First-principles data

In2Ga4PAs5 (Pmm2), -3.6% uniaxial strain along [001] by SevenNet-l3i5+D3(BJ) (machine-learned potential) → softest optical mode frequency at q = 0 (negative if unstable) 48.96 cm^-1
tetragonal Ba2BeN2 (I4/mmm) by LDA → softest optical mode frequency at q = 0 (negative if unstable) 64.98 cm^-1
orthorhombic PtPd5 (Cmmm) by HSE → softest optical mode frequency at q = 0 (negative if unstable) 100.1 cm^-1
LaC2 (I4/mmm), on the lattice of EuC2 by SevenNet-0 (machine-learned potential) → softest optical mode frequency at q = 0 (negative if unstable) 180.9 cm^-1
Ca2H2O2ClBr (P3m1), on the lattice of Pb2H2O2ClBr by r²SCAN → softest optical mode frequency at q = 0 (negative if unstable) 49.61 cm^-1, average high-frequency dielectric constant 2.709, direction-averaged n(0) 1.646, birefringence Δn (ne − no) -0.021
PdNiAuIn (Pmmm), -3% biaxial strain in the (001) plane by HSE03 → softest optical mode frequency at q = 0 (negative if unstable) 88.79 cm^-1
orthorhombic Cs2TiSe3 (Cmcm), under biaxial strain of +1% in the (010) plane by r²SCAN → softest optical mode frequency at q = 0 (negative if unstable) 33.19 cm^-1
tetragonal LaHfIr2 (P4/mmm) by vdW-DF-cx → softest optical mode frequency at q = 0 (negative if unstable) 75.65 cm^-1
hexagonal CrSnO2 (P63/mmc), under biaxial strain of -0.75% in the (11-20) plane by PET-OMat-S (machine-learned potential) → softest optical mode frequency at q = 0 (negative if unstable) 33.95 cm^-1
B2 RhIn, under biaxial strain of -3% in the (001) plane by LDA → softest optical mode frequency at q = 0 (negative if unstable) 174.3 cm^-1
orthorhombic Sr2MnO3 (Immm), lattice parameters set to Sr2CuO3 values by GGA-PBEsol → softest optical mode frequency at q = 0 (negative if unstable) 126.3 cm^-1
rhombohedral Ta2GaC (R3m) by r²SCAN → softest optical mode frequency at q = 0 (negative if unstable) 110.3 cm^-1
Sr2AsI (R-3m), +3% uniaxial strain along [1-100], other dimensions held by CHGNet 0.3.0+D3(BJ) (machine-learned potential) → softest optical mode frequency at q = 0 (negative if unstable) 57.11 cm^-1
rhombohedral Cu5Ge (R32) by r²SCAN → softest optical mode frequency at q = 0 (negative if unstable) 106.0 cm^-1
NbZrCN (R3m) by GGA-PBEsol → softest optical mode frequency at q = 0 (negative if unstable) 158.5 cm^-1
ZrCo3Si2 (P6/mmm) by GGA-PBEsol → softest optical mode frequency at q = 0 (negative if unstable) -40.45 cm^-1
orthorhombic Cs2TeS2 (Cmc21) by r²SCAN → softest optical mode frequency at q = 0 (negative if unstable) 32.96 cm^-1
tetragonal GaAl4P2As3 (I-4m2), +1.5% axial strain along [110] at fixed cross-section by r²SCAN → softest optical mode frequency at q = 0 (negative if unstable) 78.64 cm^-1, average high-frequency dielectric constant 8.341, direction-averaged n(0) 2.888
orthorhombic TiW2Co (Imm2) by HSEsol → softest optical mode frequency at q = 0 (negative if unstable) 150.3 cm^-1
tetragonal Ca2GeSiN4 (I-4) by MACE-MPA-0+D3(BJ) (machine-learned potential) → softest optical mode frequency at q = 0 (negative if unstable) 145.7 cm^-1
Sn2OBr2 (C2/m) by rVV10 → softest optical mode frequency at q = 0 (negative if unstable) 40.24 cm^-1
hexagonal DyAg3Ga2 (P6/mmm) by MACE-MPA-0 (machine-learned potential) → softest optical mode frequency at q = 0 (negative if unstable) -27.81 cm^-1
monoclinic PbZn4Te2Se3 (Cm) by GGA-PBEsol → softest optical mode frequency at q = 0 (negative if unstable) 32.03 cm^-1, average high-frequency dielectric constant 9.052, direction-averaged n(0) 3.009
monoclinic Sn2Sb2Te5 (Cm) by PET-OMat-S (machine-learned potential) → softest optical mode frequency at q = 0 (negative if unstable) 17.59 cm^-1